formula	symmetry	case	theory	remark	result
Rb2SeF4Br2	I4/mmm	neutral Se vacancy, 36-atom cell, from the pure elements	GGA-PBEsol	-	formation energy 3.40 eV
NbMo3S2Se6	No. 8	Se(Mo)⁰ center (site 1 of 3), 24-atom supercell, referenced to the pure elements	r2SCAN+rVV10	doubtful: it includes the strain energy of another functional's geometry	formation energy 5.41 eV
AuAgIn	P4/nmm	(001) surface, 8.7 Å film	GGA-PBEsol	-	γ_surf 1.07 J/m²
Zr3GaO	Cmcm	neutral O vacancy, 30-atom cell	LDA	-	D(E) averaged from about 0.4 eV below to about 0.4 eV above EF 0.700 states/eV per atom